DFT results

r2SCAN gives an O atom (bonded to 2 Ga and 2 Zn; 3.65 Å from the defect) at interstitial H (charge -1; as a hydroxyl; nearest metals Zn at 2.4 Å, Ga at 2.5 Å, Ga at 2.6 Å, Zn at 2.7 Å and Ga at 3.0 Å) in a-Ga-Zn-O (cation ratio Ga:Zn = 1:1) (remark: not checked against measurements; a learned potential made the glass; metals trap two of the electrons; includes a lasting rearrangement of the glass; without the cell's charged background, about 0.2 eV higher per unit of positive charge; with the core hole its sign may differ) an O 1s XPS binding energy shift (initial-state approximation) referenced to the mean of all O sites in the defect-free film of -0.16 eV and an O 1s BE shift (initial state only, same atom, defective minus pristine) of -0.21 eV.
r2SCAN predicts that an O atom (bonded to 1 In, 1 Ga and 1 Zn; 2.69 Å from the defect) at an O vacancy (charge +2; the missing O was bonded to 3 In; nearest metals In at 2.1 Å, In at 2.2 Å, In at 2.4 Å, Ga at 3.2 Å and In at 3.3 Å) in amorphous-phase InGaZnO4 (remark: not checked against measurements; a learned potential made the glass; without the cell's charged background, about 0.2 eV higher per unit of positive charge; with the core hole its sign may differ) has an O 1s XPS binding energy shift (initial-state approximation) referenced to the mean of all O sites in the defect-free film of 0.53 eV and an O 1s BE shift (initial state only, same atom, defective minus pristine) of 0.67 eV.
r2SCAN predicts that an O atom (bonded to 1 Ga and 2 Zn; to 1 Ga and 3 Zn without the defect; 2.65 Å from the defect) at an O vacancy (charge 0; the missing O was bonded to 3 Ga; nearest metals Ga at 1.4 Å, Ga at 1.7 Å, Ga at 2.4 Å, Zn at 3.4 Å and Zn at 3.7 Å) in amorphous Ga-Zn oxide (Ga:Zn = 1:2) (remark: not checked against measurements; a learned potential made the glass; includes a lasting rearrangement of the glass; with the core hole its sign may differ) has an O 1s XPS binding energy shift (initial-state approximation) referenced to the mean of all O sites in the defect-free film of -0.31 eV and an O 1s BE shift (initial state only, same atom, defective minus pristine) of -0.32 eV.
r2SCAN gives an O atom (bonded to 1 In, 2 Ga and 1 Zn; 3.40 Å from the defect) at interstitial H (charge +1; as a hydroxyl; nearest metals Ga at 2.6 Å, Ga at 2.6 Å, In at 2.7 Å, Zn at 2.8 Å and Ga at 2.8 Å) in amorphous multicomponent oxide with In, Ga and Zn cations in a mole ratio of 2:3:1 (remark: not checked against measurements; a learned potential made the glass; includes a lasting rearrangement of the glass; without the cell's charged background, about 0.2 eV higher per unit of positive charge; with the core hole its sign may differ) an O 1s XPS binding energy shift (initial-state approximation) referenced to the mean of all O sites in the defect-free film of 0.29 eV and an O 1s BE shift (initial state only, same atom, defective minus pristine) of -0.34 eV.
r2SCAN predicts that an O atom (bonded to 1 In and 2 Ga; 2.68 Å from the defect) at an O vacancy (charge 0; the missing O was bonded to 3 Ga; nearest metals Ga at 1.5 Å, Ga at 1.6 Å, Ga at 2.6 Å, In at 3.1 Å and Ga at 3.4 Å) in amorphous In-Ga oxide (In:Ga = 1:2) (remark: not checked against measurements; a learned potential made the glass; with the core hole its sign may differ) has an O 1s XPS binding energy shift (initial-state approximation) referenced to the mean of all O sites in the defect-free film of 0.14 eV and an O 1s BE shift (initial state only, same atom, defective minus pristine) of -0.06 eV.
r2SCAN gives an O atom (bonded to 3 In; 3.65 Å from the defect) at an O vacancy (charge +2; the missing O was bonded to 2 In and 1 Ga; nearest metals Ga at 2.0 Å, In at 2.0 Å, In at 2.5 Å, In at 3.4 Å and In at 3.4 Å) in a-In-Ga-O (cation ratio In:Ga = 2:1) (remark: not checked against measurements; a learned potential made the glass; without the cell's charged background, about 0.2 eV higher per unit of positive charge; with the core hole its sign may differ) an O 1s XPS binding energy shift (initial-state approximation) referenced to the mean of all O sites in the defect-free film of -0.41 eV and an O 1s BE shift (initial state only, same atom, defective minus pristine) of -0.04 eV.
r2SCAN gives an O atom (bonded to 1 In and 3 Zn; 3.91 Å from the defect) at interstitial H (charge +1; as a hydroxyl; nearest metals Zn at 2.4 Å, Zn at 2.6 Å, Zn at 2.6 Å, Zn at 2.8 Å and Zn at 2.9 Å) in a-In-Zn-O (cation ratio In:Zn = 1:5) (remark: not checked against measurements; a learned potential made the glass; includes a lasting rearrangement of the glass; without the cell's charged background, about 0.2 eV higher per unit of positive charge; with the core hole its sign may differ) an O 1s XPS binding energy shift (initial-state approximation) referenced to the mean of all O sites in the defect-free film of -0.06 eV and an O 1s BE shift (initial state only, same atom, defective minus pristine) of 0.08 eV.
r2SCAN gives an O atom (bonded to 3 Ga; 2.53 Å from the defect) at an O vacancy holding two H (charge +2; as one H on metal and a hydroxyl; the missing O was bonded to 2 Ga and 1 Zn; nearest metals Ga at 1.9 Å, Ga at 2.2 Å, Zn at 2.6 Å, Ga at 3.0 Å and Ga at 3.6 Å) in amorphous multicomponent oxide with In, Ga and Zn cations in a mole ratio of 1:4:1 (remark: not checked against measurements; a learned potential made the glass; without the cell's charged background, about 0.2 eV higher per unit of positive charge; with the core hole its sign may differ) an O 1s XPS binding energy shift (initial-state approximation) referenced to the mean of all O sites in the defect-free film of 0.71 eV and an O 1s BE shift (initial state only, same atom, defective minus pristine) of 0.22 eV.
r2SCAN predicts that an O atom (bonded to 2 In and 2 Zn; 3.53 Å from the defect) at interstitial H (charge -1; as a hydroxyl; nearest metals In at 2.2 Å, In at 2.5 Å, Zn at 2.5 Å, In at 2.9 Å and Zn at 3.2 Å) in a-In-Zn-O (cation ratio In:Zn = 2:1) (remark: not checked against measurements; a learned potential made the glass; it may ionize in a larger cell; metals trap two of the electrons, and in HSE06 such forms are almost never as stable as charge +1; without the cell's charged background, about 0.2 eV higher per unit of positive charge; with the core hole its sign may differ) has an O 1s XPS binding energy shift (initial-state approximation) referenced to the mean of all O sites in the defect-free film of -0.19 eV and an O 1s BE shift (initial state only, same atom, defective minus pristine) of -0.02 eV.
r2SCAN predicts that an O atom (bonded to 4 Zn; 3.39 Å from the defect) at an O vacancy (charge 0; the missing O was bonded to 4 Zn; nearest metals Zn at 1.6 Å, Zn at 1.8 Å, Zn at 1.9 Å, Zn at 2.1 Å and Zn at 3.5 Å) in a-In-Zn-O (cation ratio In:Zn = 1:3) (remark: not checked against measurements; a learned potential made the glass; with the core hole its sign may differ) has an O 1s XPS binding energy shift (initial-state approximation) referenced to the mean of all O sites in the defect-free film of -0.41 eV and an O 1s BE shift (initial state only, same atom, defective minus pristine) of -0.04 eV.
r2SCAN gives an O atom (neighbours Zn at 1.89 Å (which has 4 O), In at 2.06 Å (5 O), In at 2.16 Å (4 O), In at 2.45 Å (6 O); 2.31 Å from the defect) at an O vacancy holding one H (charge +1; as H on metal; the missing O was bonded to 3 In; nearest metals In at 2.1 Å, In at 2.3 Å, In at 2.4 Å, Zn at 3.1 Å and In at 3.8 Å) in a-In-Zn-O (cation ratio In:Zn = 5:1) (remark: not checked against measurements; a learned potential made the glass; without the cell's charged background, about 0.2 eV higher per unit of positive charge; with the core hole its sign may differ) an O 1s XPS binding energy shift (initial-state approximation) referenced to the mean of all O sites in the defect-free film of 0.69 eV and an O 1s BE shift (initial state only, same atom, defective minus pristine) of 0.67 eV.
r2SCAN predicts that an O atom (bonded to 1 In and 3 Ga; 3.61 Å from the defect) at interstitial H (charge +1; as a hydroxyl; nearest metals Zn at 2.4 Å, Ga at 2.5 Å, In at 2.6 Å, In at 2.8 Å and In at 2.9 Å) in amorphous multicomponent oxide with In, Ga and Zn cations in a mole ratio of 4:1:1 (remark: not checked against measurements; a learned potential made the glass; without the cell's charged background, about 0.2 eV higher per unit of positive charge; with the core hole its sign may differ) has an O 1s XPS binding energy shift (initial-state approximation) referenced to the mean of all O sites in the defect-free film of 0.89 eV and an O 1s BE shift (initial state only, same atom, defective minus pristine) of 0.09 eV.
r2SCAN gives an O atom (bonded to 1 In and 2 Ga; 2.79 Å from the defect) at interstitial H (charge -1; as a hydroxyl; nearest metals Ga at 2.4 Å, Zn at 2.5 Å, In at 2.6 Å, Zn at 2.8 Å and Zn at 2.8 Å) in amorphous multicomponent oxide with In, Ga and Zn cations in a mole ratio of 1:3:2 (remark: not checked against measurements; a learned potential made the glass; metals trap two of the electrons, and in HSE06 such forms are almost never as stable as charge +1; without the cell's charged background, about 0.2 eV higher per unit of positive charge; with the core hole its sign may differ) an O 1s XPS binding energy shift (initial-state approximation) referenced to the mean of all O sites in the defect-free film of 0.15 eV and an O 1s BE shift (initial state only, same atom, defective minus pristine) of 0.03 eV.
r2SCAN gives an O atom (neighbours Ga at 2.04 Å (which has 5 O), In at 2.15 Å (6 O), In at 2.18 Å (6 O), In at 2.22 Å (6 O)) in a-In-Ga-O (cation ratio In:Ga = 3:1) (defect-free, quenched sample 5) (remark: not checked against measurements; a learned potential made the glass) an O 1s XPS binding energy shift (initial-state approximation) referenced to the mean of all O sites in the defect-free film of 0.30 eV.
r2SCAN gives an O atom (bonded to 3 In and 1 Zn; 3.19 Å from the defect) at interstitial H (charge +1; as a hydroxyl; nearest metals Zn at 2.3 Å, In at 2.6 Å, In at 2.6 Å, In at 2.6 Å and In at 3.0 Å) in amorphous multicomponent oxide with In, Ga and Zn cations in a mole ratio of 3:1:1 (remark: not checked against measurements; a learned potential made the glass; the structure isn't a minimum in HSE06; includes a lasting rearrangement of the glass; without the cell's charged background, about 0.2 eV higher per unit of positive charge; with the core hole its sign may differ) an O 1s XPS binding energy shift (initial-state approximation) referenced to the mean of all O sites in the defect-free film of -0.11 eV and an O 1s BE shift (initial state only, same atom, defective minus pristine) of 0.03 eV.
r2SCAN gives an O atom (bonded to 1 Ga and 3 Zn; 3.05 Å from the defect) at an O vacancy (charge 0; the missing O was bonded to 1 In, 1 Ga and 2 Zn; nearest metals Zn at 1.6 Å, Zn at 1.7 Å, In at 2.2 Å, Ga at 2.4 Å and Zn at 2.8 Å) in amorphous multicomponent oxide with In, Ga and Zn cations in a mole ratio of 1:3:6 (remark: not checked against measurements; a learned potential made the glass; with the core hole its sign may differ) an O 1s XPS binding energy shift (initial-state approximation) referenced to the mean of all O sites in the defect-free film of -0.23 eV and an O 1s BE shift (initial state only, same atom, defective minus pristine) of -0.01 eV.